First-principles data

ordered GaTe0.25Se0.75 [P3m1, #156], +1.5% uniaxial strain along [1-100], other dimensions held by PBE+D4 -> calculated smallest direct gap 0.315 eV